Simulation summary

At the r2SCAN on r2SCAN+rVV10 geometries level, a vacuum-separated HfO$_{2}$ (001) slab containing 6 cation planes and constructed from the non-centrosymmetric orthorhombic structure (space group Pca2_1) (polar axis along c, uptake of 3 H$_{2}$O per face per 26 Å² cell, face polarity as cut) (remark: not checked against measurements; the film left that phase as it relaxed, and what it became depends on the search; some molecules are loosely bound and turn easily; sensitive to the arrangement of H) shows a ΔE$_{vac}$ (P+ surface minus P− surface) of 0.88 eV.